Simulation summary

formula	symmetry	system	functional	volume [Å^3/atom]
NaCaGd2Y3O5Br2Cl4	Cm	-	DFT (r2SCAN)	22
MnIr3Sn2	C2/m	-	DFT (r2SCAN)	16
P2Se3	P21/c	no spin	r2SCAN+rVV10	25
CaZrP2	R-3m	-	DFT (r2SCAN)	21
CuVF3	R-3c	-	r2SCAN+U	12
Cu3SiTe	R-3m	-	r2SCAN+rVV10	17
Y2MgO4	Pbca	-	DFT (r2SCAN)	13
LuAl3O6	Iba2	-	DFT (r2SCAN)	10
ordered Hg0.6Cd0.4Te	P63mc	-	r2SCAN+rVV10	35
Rb8Ba6Lu6SnTe7O42	R-3	-	DFT (r2SCAN)	14
LaNb3Ga2B4	P2/c	-	DFT (r2SCAN)	15
NiCoMoS4	P3m1	-	r2SCAN+rVV10	16